Computed values

- Rh2O3(II)-type iron sesquioxide, -2.25% (100) biaxial strain: HSE06 calculated band gap 2.1 eV [experiment: unstrained Fe2O3 (hematite, R-3c): band gap = 2.2 eV]